According to DFT (PBEsol), Sr₅O₄(101) (I4/m) (slab thickness = 8.8 Å) has a work function Φ of 2.73 eV.